First-principles data

Calculations on Rb2SF4Br2 in I4/mmm, tetragonal with LDA yield a formation energy per atom of -2.0 eV/atom.
With HSE06, we obtain for CaYAg2Ge2 in P-3m1 a formation energy per atom of -0.6 eV/atom.
Calculations on ordered AgGe0.5Si0.5Se2 in Fmm2, orthorhombic with rMS-RPBEl yield a formation energy per atom of -0.1 eV/atom.
Calculations on BiTeO in I4/mmm with PBEsol yield a formation energy per atom of -0.7 eV/atom.
With HSE06+D3(BJ), we obtain for HgSe in Pnma, orthorhombic a formation energy per atom of -0.2 eV/atom. Experimentally, HgSe (sphalerite, F-43m) has a formation enthalpy of -58.6 kJ/mol.
Calculations on BiCuSr in I41md, tetragonal with HSE06 yield a formation energy per atom of -0.6 eV/atom.
With LDA, we obtain for RbHBrI in Pm, monoclinic (remark: doubtful: it includes the strain energy of another functional's geometry) a formation energy per atom of -1.1 eV/atom.
Calculations on Pt2GeSi in Pmn21 with SCAN yield a formation energy per atom of -0.7 eV/atom.